Simulation summary

Q: What does LAK ΔSCF on r2SCAN geometries give for a metal with a share of the trapped electrons at interstitial H (charge -1; with two electrons trapped on metals) in amorphous phase of InGaZnO4 (270 K/ps quench) (remark: not checked against measurements; a learned potential made the glass; without the cell's charged background, about 0.2 eV higher per unit of positive charge; some sites include a lasting rearrangement of the glass; most sites are probably less stable than at charge +1)?
A: The core-level Ga 2p binding-energy shift (relative to its element's mean in the defect-free film, mean over 8 sites where that is Ga) is -0.35 eV, the core-level Ga 2p binding-energy shift (relative to its element's mean in the defect-free film, lowest of 8 sites where that is Ga) is -0.83 eV and the core-level Ga 2p binding-energy shift (relative to its element's mean in the defect-free film, highest of 8 sites where that is Ga) is 0.04 eV.

Task: estimate the transition-state theory on r2SCAN+rVV10 result for one CO molecule in SiO2 (amorphous, densified) (at the migration bottleneck of one glass model, inside a ring with 7 Si and 7 O members, centred 2.03 Å from the nearest atom before gas insertion, tightest contact 2.41 Å from guest C to host O) (remark: not checked against measurements; the glass is a bond-switching model; uncertain by an order of magnitude or more; a real film may be far more permeable).
Answer: log10 of the permeability in mol/(m s Pa) (that cell's, dilute gas, 25 °C) -48.0, log10 of the permeability in mol/(m s Pa) (that cell's, dilute gas, 200 °C) -36.2, log10 of the permeability in mol/(m s Pa) (that cell's, dilute gas, 400 °C) -30.1 and log10 of the permeability in mol/(m s Pa) (that cell's, dilute gas, 900 °C) -23.9

Q: What does RPBE//rev-vdW-DF2 give for CH3 adsorbed on the Ir (211) facet (remark: the same calculation in rev-vdW-DF2 missed its lab check)?
A: The adsorption energy (negative if bound) is -2.18 eV and the formation energy (against CH4(g) and H2(g)) is 0.19 eV.

Q: What does HSE06 hybrid DFT give for half-Heusler MgNiSb (remark: not checked against measurements)?
A: The Fermi surface area summed over both spins is 29.3 Å⁻², the mean Fermi velocity is 9.27 ×10⁵ m/s and the density of states at the Fermi level is 0.377 states/(eV atom).